{"compound": "Ba3Cd2As4", "space_group": "C2/m", "system": "(010) surface, 9.3 Å film", "method": "MACE-MPA-0 (machine-learned potential)", "surface energy γ [J/m²]": 0.60}
{"compound": "LiMnAs", "space_group": "P4/nmm", "system": "(100) surface, 9.6 Å film", "method": "PET-OMat-S (machine-learned potential)", "remark": "not the ground state", "surface energy γ [J/m²]": 0.71}
{"compound": "ordered K0.5Na0.5Au", "space_group": "P4/mmm", "system": "(1 1 0) surface plane, 8.0 Å film", "method": "PET-OMAD-S (machine-learned potential)", "surface energy γ [J/m²]": 0.30}
{"compound": "CoNi2Si6", "space_group": "P-3m1", "system": "(10-10) surface plane, 6.6 Å film", "method": "revPBE", "remark": "doubtful: it includes the strain energy of another functional's geometry", "surface energy γ [J/m²]": 1.50}
{"compound": "AgCoAl", "space_group": "I4mm", "system": "(1 0 0) surface plane, 4.3 Å film", "method": "GGA-PBEsol", "surface energy γ [J/m²]": 2.03}
{"compound": "B2NP", "space_group": "R3m", "system": "(11-20) surface plane, 4.4 Å film", "method": "GGA-PBE", "surface energy γ [J/m²]": 0.87}
{"compound": "InAlSb2", "space_group": "P3m1", "system": "(11-20) surface, 11.2 Å film", "method": "RPBE", "remark": "doubtful: it includes the strain energy of another functional's geometry", "surface energy γ [J/m²]": 0.26}
{"compound": "BiS2", "space_group": "C2/m", "system": "(0 0 1) surface plane, 22.0 Å film", "method": "MACE-MPA-0 (machine-learned potential)", "surface energy γ [J/m²]": 0.12}